Compound; Space group; System; Functional; Remark; Result
short-circuited Pt(001)/PbTiO₃(001)/Pt(001) capacitor with a tetragonal P4mm film; -; 17 cation monolayers, PbO terminal planes, fcc Pt electrodes at the film's in-plane lattice, atomically sharp monodomain model, top-interface terminating cations all swapped for Ba, P↑ (toward the top interface), planes indexed from the bottom; r2SCAN+rVV10; not checked against measurements; "electronic density of states D(EF) in cation layer 1 0.11 per eV per cation; electronic density of states D(EF) in cation layer 2 0.038 per eV per cation; electronic density of states D(EF) in cation layer 3 0.0047 per eV per cation; electronic density of states D(EF) in cation layer 4 0.0021 per eV per cation; electronic density of states D(EF) in cation layer 5 0.00012 per eV per cation; electronic density of states D(EF) in cation layer 6 0.00011 per eV per cation"
O vacancy near the interfaces of ZrO₂ over SiO₂ on Si(001); -; within amorphous SiO₂, 0.1 Å from interface 3 (second SiO₂/ZrO₂ boundary), 3 Zr neighbours at the site; HISS; "one site in one model; the same calculation in HSE06 missed its lab check"; energy of the +1/0 charge transition level above the valence-band maximum of silicon 0.60 eV
reaction cyclo[CCCCHCHCH]* → CCHCHCHCC* on Si/Ti-terminated C54-TiSi2(131) (axes a < b < c); -; -; harmonic transition-state theory on rev-vdW-DF2; this method missed its lab check on barriers; "log10(k1/s⁻¹), forward step, T = 200 °C 1.1; log10(k1/s⁻¹), forward step, T = 300 °C 3.2; log10(k1/s⁻¹), forward step, T = 400 °C 4.6; 300 °C reverse rate constant, log10(k/s⁻¹) 2.2"
wurtzite GaN; P63mc; Fe on Ga's site next to Li on Ga's site, charge 0, spin 5/2, about C1 symmetry, nucleus: Ga with 4 N at 1.94 to 1.95 Å, 3.21 Å from the atom with the most spin; hybrid DFT (HSE06); "the ground state is unsure; may be spin-contaminated"; "⁶⁹Ga quadrupolar coupling constant CQ 9.90 MHz; quadrupole asymmetry parameter 0.44; net unpaired spin inside the atomic Voronoi polyhedron 0.018 electrons; Ns↑ − Ns↓ in the atom's PAW sphere 0.006 electrons; site-projected net spin of p character (PAW sphere) 0.017 electrons; integrated d spin density inside the atomic PAW sphere -0.002 electrons"
rock-salt magnesium monoxide; -; complex of an aluminum-for-magnesium substitution and a scandium-for-magnesium substitution, charge +1, spin 1/2, about C2v symmetry, nucleus: O with 5 Mg at 2.03 to 2.12 Å and 1 Sc at 2.20 Å, 2.2 Å from the atom with the most spin, mean of 2 alike; r2SCAN on HSE06 geometries; in a test radical the isotropic part was over 25% off the all-electron value; "Fermi contact hyperfine coupling a_iso of ¹⁷O -21.0 MHz; axial component of the ¹⁷O hyperfine tensor, (A∥ − A_iso)/2 -4.03 MHz"
pristine monoclinic HfO₂(1̄11); -; "surface O atom (bonded to 2 Hf, and to Zr of the adsorbate; 0.1 Å above the adsorbate-free surface's top heavy atom) beside the adsorbed product of the step ZrCl4 → ZrCl3* + Cl*, adsorbate coverage of 0.76 per nm²"; HSE06 ΔSCF on r2SCAN+rVV10 geometries; "its lab check passed, but had no case like this; the product may have lower forms"; "BE(O 1s) relative to E_vac of the surface prior to adsorption (single-line experimental calibration) 535.76 eV; XPS chemical shift of O 1s from the substrate component 0.27 eV"
cubic Y2O3; Ia-3; N on O's site next to a vacancy of Y, charge +2, on the Y site with 6 O at 2.25 to 2.33 Å, atom: O with 1 N at 1.27 Å and 3 Y at 2.53 to 2.83 Å, 1.3 Å from the defect; r2SCAN ΔSCF; "such values missed their lab check; less sure, as charge may have moved towards the hole"; "O 1s core-electron binding energy shift (ΔCEBE) relative to the pristine lattice 4.55 eV; ΔEB(O 1s) due to final-state effects (vs. the pristine host) -0.06 eV"
H₃PO₄-aided attack of water that breaks the Ge–Ge bond of the Ge cluster model Ge(GeH₃)₃-GeH₃ in the aqueous phase; -; explicit solvation by 3 extra waters, 1 molar etchant, direct channel, not via an adduct; ωB97M-V/SMD//B3LYP-D4; "this method missed its lab check; in ωB97M-V/SMD it lies below a neighboring minimum, so is no barrier from that side"; free energy of the hydrogen-transfer transition state TS2 with respect to the isolated reactants at 25 °C 163.2 kJ mol⁻¹
a single Sn adatom on TiN(111), with a full layer of O in the places of the next N; -; -; r2SCAN+rVV10; "this method missed its lab check on barriers; an idealized termination"; activation energy for adatom hopping along the easiest direction 0.335 eV
one Na atom adsorbed on a freestanding 1H-MoS₂ monolayer bearing one upper-surface V_S, at 6% biaxial tension; -; relaxed adsorption configuration, approached from below; r2SCAN+rVV10; -; "Na Bader charge 0.91 e; Hirshfeld magnetic moment of Na 0.00 μ_B; total spin moment of the cell 1 μ_B; minimum Na–S distance 2.75 Å; minimum Na–Mo distance 3.37 Å"
a shorted capacitor of polar (Pca21) HfO2 (111) between Ru(0001) electrodes; -; 6 cation planes thick, hcp Ru strained to fit the film, abrupt single-domain model, polarization counted from cubic fluorite, with 1/2 O removed and 1/2 N added for each outermost cation at its top interface, polarized away from the top interface; PBEsol on r2SCAN+rVV10 geometries; not checked against measurements; out-of-plane electric field in the film (negative when opposite to the polarization) 1.9 MV/cm
(100) surface of molybdenum, initially bare, with 7.6 sulfur atoms added per square nanometer; -; recoil ejection of MoS from the surface, outward-normal kick to the whole MoS group incl. shared ligands, 9 Mo-Mo, 3 Mo-S and 4 S-Mo bonds to the surface, Mo 1.25 Å below the highest atom, 0.79 nm² cell, 0 K; r2SCAN+rVV10 on r2SCAN geometries; the same calculation in r2SCAN missed its lab check on differences between elements' cohesive energies; energy cost of removing a neutral MoS group with both fragment and surface held rigid 9.79 eV
the reaction CH2CH* → CH2* + CH* on Al/Cu-terminated θ-CuAl2(101); -; -; optB88-vdW//rev-vdW-DF2; "the same calculation in rev-vdW-DF2 missed its lab check; the barrier may be too low, as DFT didn't follow the whole path"; activation energy (Ea) relative to the adsorbed reactant state 1.36 eV
tin segregated at the Mo(110)∥Ti(0001) coincidence interface; -; solute substituted into the most open Mo site, one per 1.05 nm², 15:14 surface cells matched, rotation angle 0.4°, Ti strains 1.4% and -0.6%; DFT (r2SCAN); "not checked against measurements; an idealized interface, with no sites tried inside the Ti; the partner has distorted; a lower, rearranged form isn't counted"; solute binding energy relative to a substitutional site in bulk Mo, negative if bound -0.61 eV
manganese substituting for nickel at the Σ7 (321)[1̄11] symmetric tilt grain boundary in CsCl-type NiAl; -; solute coverage of one atom per 0.92 nm²; DFT (r2SCAN); not checked against measurements; minimum segregation energy over all sites, relative to a substitutional site in bulk NiAl (negative if bound) -0.56 eV
amorphous In-Ga mixed oxide with a molar In-to-Ga ratio of 1:2; -; "O atom (bonded to 1 In and 3 Ga; 2.82 Å from the defect) at interstitial H (charge -1; as a hydroxyl; nearest metals In at 2.5 Å, In at 2.5 Å, In at 2.5 Å, Ga at 2.9 Å and Ga at 3.1 Å)"; HSE06 on r2SCAN geometries; "such values missed their lab check; a learned potential made the glass; metals trap two of the electrons, and in HSE06 such forms are almost never as stable as charge +1; includes a lasting rearrangement of the glass"; electric quadrupole coupling constant C_Q of the O-17 nucleus -2.77 MHz